Simulation summary

Σ5 (310)[001] symmetric tilt coincidence-site-lattice boundary in CsCl-type IrAl with Ti occupying the Ir site, area per solute atom of 0.85 nm² by RPBE (remark: not checked against measurements) -> Rice-Wang change in the work of separation per solute atom (negative if embrittling) (solute at its most stable site on either fracture surface) -0.59 eV
Ti at the Rh/TiN coincidence phase boundary with (111) planes facing each other and N-terminated TiN, solute coverage 1 atom per 1.00 nm², 16:13 coincidence cell, 13.9° rotation, TiN strained -0.4% and -0.4% by GGA-PBEsol (remark: the same calculation in r2SCAN missed its lab check; an idealized interface, with no sites tried inside the TiN) -> Rice-Wang change in the work of separation per solute atom (negative if embrittling) (solute on the TiN fracture surface) -0.56 eV